Br3ClHgRb2 (Cm) by MACE-MPA-0 (machine-learned potential) => formation energy from the elements -1.38 eV atom⁻¹
Cs2PbZn2Se3S (Cm) by HSE => formation energy from the elements -0.98 eV atom⁻¹
Ba2S3 (Cmc21) by MS1 => formation energy from the elements -1.77 eV atom⁻¹
Ge2SrTe3 (P-3m1) by optB88-vdW => formation energy from the elements -0.63 eV atom⁻¹
GeMg2O8SnZn2 (C2/m) by LDA (remark: doubtful: it includes the strain energy of another functional's geometry) => formation energy from the elements -2.30 eV atom⁻¹
Mg3Pb4S7 (R-3m) by rMS-RPBEl (remark: doubtful: it includes the strain energy of another functional's geometry) => formation energy from the elements -0.78 eV atom⁻¹
Ag3Na3Sb2 (R-3m) by vdW-DF2 => formation energy from the elements -0.32 eV atom⁻¹
BaSn2Te3 (C2/c) by GGA-PBEsol => formation energy from the elements -0.66 eV atom⁻¹
Cl6F2HLa3 (Cm) by BLYP+D3 => formation energy from the elements -2.87 eV atom⁻¹
Cl6RbScZn (P312) by r2SCAN+rVV10 => formation energy from the elements -2.11 eV atom⁻¹
AlAuNiTi (F-43m) by HSE (remark: doubtful: it includes the strain energy of another functional's geometry) => formation energy from the elements -0.50 eV atom⁻¹
Cl4OOsTl (C2/m) by HSE (remark: doubtful: it includes the strain energy of another functional's geometry) => formation energy from the elements -0.72 eV atom⁻¹
Ga3In2As4Sb (Cm) by SevenNet-0 (machine-learned potential) => formation energy from the elements -0.25 eV atom⁻¹
AlGaIn2S4 (I-4) by PET-MAD-S 1.6 (machine-learned potential) => formation energy from the elements -0.77 eV atom⁻¹
Sc2SeTe3Zn (P1) by r²SCAN => formation energy from the elements -1.07 eV atom⁻¹
KRbMg3GeP4 (P2) by PBEsol+D3(BJ) => formation energy from the elements -0.52 eV atom⁻¹